DFT results

| Compound | Functional | Remark | AF thermal conductivity at room temperature [W/(m·K)] | 300 K thermal diffusivity [mm²/s] |
|---|---|---|---|---|
| germanium-selenium-sulfur glass (13 at.% Ge, 56 at.% Se and 31 at.% S) | r²SCAN+rVV10 | a learned potential made the glass; this method failed its lab check; its conductivities tend to be low | 0.125 | 0.0972 |
| arsenic-antimony-selenium-sulfur glass (20 at.% As, 22 at.% Sb, 26 at.% Se and 32 at.% S) | r²SCAN+rVV10 | a learned potential made the glass; this method failed its lab check; its conductivities tend to be low | 0.171 | 0.123 |
| Zn25.2Ga10.4Si7.8O56.5 glass | r²SCAN+rVV10 | a learned potential made the glass; this method failed its lab check; its conductivities tend to be low | 0.694 | 0.281 |
| germanium-antimony-tellurium-selenium glass (31 at.% Ge, 37 at.% Sb, 27 at.% Te and 5 at.% Se) | r²SCAN+rVV10 | a learned potential made the glass; this method failed its lab check; its conductivities tend to be low | 0.160 | 0.123 |
| Hf18.3Zr9.7Si5.3O66.7 glass | r²SCAN+rVV10 | a learned potential made the glass; this method failed its lab check; its conductivities tend to be low | 0.829 | 0.340 |
| Hf19.9La13.1Si2.5O64.5 glass | r²SCAN+rVV10 | a learned potential made the glass; this method failed its lab check; its conductivities tend to be low | 0.732 | 0.319 |
| ITZO glass (Zn:Sn:In = 38:33:29) | r²SCAN+rVV10 | a learned potential made the glass; this method failed its lab check; its conductivities tend to be low | 0.802 | 0.311 |
| indium-tellurium glass (11 at.% In and 89 at.% Te) | r²SCAN+rVV10 | a learned potential made the glass; this method failed its lab check; its conductivities tend to be low | 0.133 | 0.120 |
| Ga11.4Sn11In8.7Zn8.3O60.6 glass | r²SCAN+rVV10 | a learned potential made the glass; this method failed its lab check; its conductivities tend to be low | 0.796 | 0.313 |
| Al21.1Nb13.5O65.4 glass | r²SCAN+rVV10 | a learned potential made the glass; this method failed its lab check; its conductivities tend to be low | 1.04 | 0.446 |
| Si29.1Ca9.2O50.6N11.1 glass | r²SCAN+rVV10 | a learned potential made the glass; this method failed its lab check; its conductivities tend to be low | 0.900 | 0.462 |
| IGO glass (Ga:In = 57:43) | r²SCAN+rVV10 | a learned potential made the glass; this method failed its lab check; its conductivities tend to be low | 0.826 | 0.324 |